First-principles data

## Th2S2SeH2, 2D form
rMS-RPBEl results
ionization potential: 7.16 eV

## Ag2HgGeS2Te2 [Fmm2, No. 42], neutral Ge vacancy (V_Ge), 32-site supercell
DFT-PBEsol results
density of states within about 0.4 eV of the Fermi level: 0.380 states/eV per atom